First-principles data

hexagonal As1 Hf1 Sb1 Zr1 (11-20) (space group P-6m2, No. 187) (3.9 Å thick layer) was studied in DFT (PBEsol), where its WF equals 4.64 eV.
Within DFT (r2SCAN), trigonal Au1 Co1 Cu4 Sn6 (10-10) (space group P-3m1, No. 164) (7.1 Å thick layer) is found to have a WF of 4.31 eV.
Within DFT (PBEsol), Zr substituting for Hf in a sheet of HfTiS2Se2 (1 in 6) is found to have a WF of 5.42 eV.
hexagonal Hf1 Sn1 Zr1 (10-10) (space group P-62m, No. 189) (20.0 Å thick layer) was studied in HISS, where its WF equals 3.86 eV.
cubic Ga1 Mn2 W1 (1 1 0) (space group Fm-3m, No. 225) (4.1 Å thick layer) was studied in mBEEF (remark: doubtful), where its WF equals 4.92 eV.
Within hybrid DFT (HSE06), tetragonal Ag4 Au1 (1 1 0) (space group I4/m, No. 87) (9.1 Å thick layer) is found to have a WF of 4.09 eV.
Within DFT (PBEsol), a (110)-oriented film of Cr3 V5 (approx. thickness 8 Å, Mo instead of the outermost Cr) is found to have a WF of 4.90 eV.
tetragonal Al4 Co1 Rh5 (1 1 0) (space group P4/mmm, No. 123) (4.2 Å thick layer) was studied in DFT (r2SCAN), where its WF equals 4.78 eV.
Within r²SCAN+SOC, tetragonal Mg5 Pt3 (1 0 1) (space group I4/mcm, No. 140) (4.7 Å thick layer) is found to have a WF of 3.72 eV.
tetragonal Fe1 Pd3 (1 0 0) (space group I4/mmm, No. 139) (5.8 Å thick layer) was studied in DFT (r2SCAN), where its WF equals 4.62 eV.
A sheet of Hf3Te2 (space group I4/mmm) (2 layers) was studied in rVV10, where its WF equals 4.17 eV.
tetragonal N4 Ti4 V1 (0 0 1) (space group I4/m, No. 87) (6.3 Å thick layer) was studied in DFT (LDA) (remark: doubtful), where its WF equals 3.35 eV.
An In-for-Pd substitution in a sheet of Ge1 Pd1 S3 (1/4 substitution) was studied in DFT (PBEsol) (remark: doubtful), where its WF equals 4.98 eV.
The (101) surface of Ba2RhPdGa (space group P4/nmm) (8.5 Å film) was studied in r²SCAN+SOC, where its WF equals 2.69 eV.
Within DFT (r2SCAN), orthorhombic Ge1 Sc3 Te2 (0 1 0) (space group Fddd, No. 70) (8.5 Å thick layer) is found to have a WF of 3.54 eV.
tetragonal Pd1 Rh2 Ru1 (1 1 0) (space group P4/mmm, No. 123) (3.8 Å thick layer) was studied in hybrid DFT (HSE06), where its WF equals 4.96 eV.
Within mBEEF, tetragonal Al1 Cu1 Ni2 (1 0 0) (space group I4/mmm, No. 139) (3.7 Å thick layer) is found to have a WF of 4.73 eV.
rhombohedral Ga1 Ni2 Sc4 Zn1 (10-10) (space group R-3m, No. 166) (3.9 Å thick layer) was studied in HSEsol, where its WF equals 3.35 eV.
Within DFT (r2SCAN), monoclinic Al1 Fe6 Ga2 (1 0 0) (space group C2/m, No. 12) (5.9 Å thick layer) is found to have a WF of 3.74 eV.
Within DFT (PBEsol), rhombohedral S2 Se1 Y4 (10-11) (space group R-3m, No. 166) (6.6 Å thick layer) is found to have a WF of 3.54 eV.
rhombohedral N4 Nb1 Zr3 (11-20) (space group R-3m, No. 166) (6.4 Å thick layer) was studied in hybrid DFT (HSE06), where its WF equals 2.76 eV.
Within rMS-RPBEl, the (10-11) surface of Y4Ir2Pd (space group R-3m) (8.2 Å film) is found to have a WF of 2.56 eV.
Within r²SCAN+rVV10, a nanosheet of rhombohedral Se6 Ta1 Ti1 Zr1 (space group R3, No. 146) (2-layer-thick film) is found to have a WF of 5.18 eV.
A (010)-oriented film of Cd1 Sb1 Tl1 (approx. thickness 10 Å, Hg instead of the outermost Tl) was studied in HISS+SOC (remark: doubtful: this k-mesh is coarse for a metal), where its WF equals 4.53 eV.